Simulation summary

According to HSE06, the (111) surface plane of Ca₂BiO₄ in Fd3̄m, no. 227 (top layer a half-occupied layer of Ca, then Bi, from the bulk band edges) has an ionization energy of 4.00 eV.

According to r2SCAN+rVV10, the (001) surface plane of PtGe₂Te₂Se₂ in C2/m, no. 12 (top layer Se, then GeTe, from the bulk band edges) has an ionization energy of 5.27 eV.